Computed values

| crystal | system | functional | remark | IR intensity per cell from the dynamic dipole normal to the surface [km/mol] |
|---|---|---|---|---|
| α-cristobalite SiO2(101) with 4.9 single silanols per nm² | band of the O-H stretch of weakly hydrogen-bonded OH bonded to Hf and Si (one mode per cell) at the reacting site after the step O-HfBr3* + H2S → O-HfBr2(SH)* + HBr (earlier: HfBr4 binds at O-H and loses Br as HBr), 1.6 nm² cell | r²SCAN+rVV10 | not checked against measurements; the product may have lower forms | 0.2 |
| H/Si(001)-(2×1) (fully covered apart from the reacting sites) | band of the antisymmetric Ge-H stretch of GeH3 bonded to Si (mixed with the antisymmetric Ge-H stretch of GeH3 bonded to Ge; 2 modes per cell) at the reacting site after the step Ge2H6(g) → GeH3* + GeH3* (at the two atoms of one dimer (bare Si and bare Ge)), 2.4 nm² supercell | r²SCAN+rVV10 | not checked against measurements; the product may have lower forms | 1.5 |
| β-Si3N4(0001) surface terminated with 6.0 NH2 and 6.0 NH per nm² | band of the rock of CH3 bonded to Si (the 2nd highest in wavenumber of 3 such; one mode per cell) at the reacting site after the step N-H* + SiMe3Cl → N-SiMe2Cl* + CH4, 1.5 nm² supercell | r²SCAN+rVV10 | not checked against measurements; the product may have lower forms | 2.2 |
| hydroxyl-covered (0001) face of alpha-Al2O3 with 15.3 bridged OH groups/nm² | band of the symmetric Mo-F stretch of F bonded to Mo (one mode per cell) at the reacting site before the step O-H* + (O)2MoF4* → (O)3MoF3* + HF (earlier: MoF6 binds at O-H and loses F as HF, then the grafted group loses F as HF to another O-H), 1.4 nm² supercell | r²SCAN+rVV10 | not checked against measurements; less sure, as it couples to atoms that were held | 41 |
| Ru(0001) with 0.25 ML of O in hcp hollows, (2×2) | band of the symmetric Ti-O stretch of O bonded to three Ru and Ti (mixed with the Ru-O stretch of O bonded to three Ru and Ti; one mode per cell) at the reacting site after the step Ti(NMe2)4 → Ti(NMe2)3* + NMe2*, 1.0 nm² supercell | rev-vdW-DF2 | not checked against measurements; the product may have lower forms | 21 |
| amorphous InGaZnO4 with a surface OH density of 6.9 nm⁻² | band of the O-H stretch of hydrogen-bonded OH bonded to Ga and In (one mode per cell) at the reacting site before the step O-H* + WF6 → O-WF5* + HF, 1.2 nm² supercell | rev-vdW-DF2 | not checked against measurements; one small patch, and a learned potential made the glass | 7.7 |
| clean (111) surface of iridium | band of the symmetric Ir-N stretch of N bonded to two C and two Ir (mixed with the motion of the slab's own bonds; one mode per cell) at the reacting site before the step NMe2* + H* → HNMe2 (earlier: HNMe2 dissociates at a bond to H), 1.0 nm² supercell | DFT (PBEsol) | not checked against measurements | 0.9 |